Compound & Case & Functional & Remark & Log10 of the rate per molecule in s⁻¹ under 100 Pa of the co-reactant (200 °C) & Log10 of the rate per molecule in s⁻¹ under 100 Pa of the co-reactant (300 °C) & Log10 of the rate per molecule in s⁻¹ under 100 Pa of the co-reactant (400 °C) \\
\hline
gas-phase reaction Hf(NMe2)4 + NH3 → Hf(NH2)(NMe2)3 + HNMe2 & - & transition-state theory on ωB97M(2)//PBE0-D3(BJ) & not checked against measurements; the barrier from the reactants' complex may be much higher & -0.1 & 0.3 & 0.6 \\
gas-phase reaction Mg(OtBu)2 + NH3 → Mg(NH2)(OtBu) + tBuOH & - & transition-state theory on ωB97M(2)//PBE0-D3(BJ) & not checked against measurements; the saddle lies below the separated products; the reactants first form a complex; the barrier from the reactants' complex may be much higher & 1.8 & 3.0 & 3.9 \\
the gas-phase reaction Rh(MeCp)(CO)2 + NH3 → Rh(NH2)(CO)2 + MeCpH & - & transition-state theory on CCSD(T)//PBE0-D3(BJ) & not checked against measurements; the saddle lies below the separated products; the barrier from the reactants' complex may be much higher & -12.3 & -9.8 & -8.0 \\
gas-phase reaction Ni(acac)2 + H2 → NiH(acac) + Hacac & acac: acetylacetonato & transition-state theory on ωB97M(2)//PBE0-D3(BJ) & not checked against measurements; the saddle lies below the separated products; a ground state's spin is unsure; the products need a change of spin; oxidative addition wasn't searched & -9.6 & -6.8 & -5.1 \\
gas-phase reaction RhCp(chd) + NH3 → Rh(NH2)(chd) + CpH & chd: 1,3-cyclohexadiene & transition-state theory on CCSD(T)//ωB97M-V & not checked against measurements; the saddle lies below the separated products; the barrier from the reactants' complex may be much higher & -16.7 & -13.4 & -11.1 \\
gas-phase reaction Sb(OtBu)3 + NH3 → Sb(NH2)(OtBu)2 + tBuOH & - & transition-state theory on PBE0-D3(BJ) & not checked against measurements; the barrier from the reactants' complex may be much higher & -3.0 & -2.1 & -1.5 \\
gas-phase reaction BiH3 + H2O → BiH2(OH) + H2 & - & transition-state theory on r2SCAN-D4//PBE0-D3(BJ) & not checked against measurements; the barrier from the reactants' complex may be much higher & -11.6 & -9.0 & -7.1 \\
gas-phase reaction WCl5 + HF → WFCl4 + HCl & - & transition-state theory on ωB97M-V//PBE0-D3(BJ) & not checked against measurements; spin-orbit coupling is treated only roughly; the barrier from the reactants' complex may be much higher & 1.6 & 1.8 & 2.1 \\
gas-phase reaction BiPh3 + HF → BiPh2F + C6H6 & - & transition-state theory on r2SCAN-D4//PBE0-D3(BJ) & not checked against measurements; the barrier from the reactants' complex may be much higher & -2.8 & -1.8 & -1.2 \\
gas-phase reaction MoCl4 + SiH4 → MoHCl3 + SiH3Cl & - & transition-state theory on ωB97M(2)//PBE0-D3(BJ) & not checked against measurements; oxidative addition wasn't searched & -7.5 & -5.6 & -4.2 \\
gas-phase reaction MoCpMe(CO)3 + NH3 → MoMe(NH2)(CO)3 + CpH & - & transition-state theory on PBE0-D3(BJ) & not checked against measurements; the saddle lies below the separated products; the barrier from the reactants' complex may be much higher & -19.2 & -15.3 & -12.6 \\
the gas-phase reaction AlCl3 + HF → AlFCl2 + HCl & - & transition-state theory on CCSD(T)//PBE0-D3(BJ) & not checked against measurements; the saddle lies below the separated products; the reactants first form a complex; the barrier from the reactants' complex may be much higher & 6.9 & 6.2 & 5.8 \\
gas-phase reaction SiPh(OMe)3 + H2O → SiPh(OH)(OMe)2 + MeOH & - & transition-state theory on CCSD(T)//PBE0-D3(BJ) & not checked against measurements; the barrier from the reactants' complex may be much higher & -9.9 & -8.0 & -6.5 \\
gas-phase reaction Ir(MeCp)(chd) + H2 → IrH(chd) + MeCpH & chd: 1,3-cyclohexadiene & transition-state theory on PBE0-D3(BJ) & not checked against measurements; the saddle lies below the separated products; oxidative addition wasn't searched & -16.1 & -11.5 & -8.2 \\
gas-phase reaction Rh(Me-amd)3 + H2 → RhH(Me-amd)2 + HMe-amd & Me-amd: N,N'-dimethylacetamidinato & transition-state theory on ωB97M-V//PBE0-D3(BJ) & not checked against measurements; oxidative addition wasn't searched & -6.2 & -4.4 & -3.1 \\
gas-phase reaction Zr(OtBu)4 + H2O → Zr(OH)(OtBu)3 + tBuOH & - & transition-state theory on ωB97M(2)//PBE0-D3(BJ) & not checked against measurements; the saddle lies below the separated products; the reactants first form a complex; the barrier from the reactants' complex may be much higher & 0.3 & 0.3 & 0.2 \\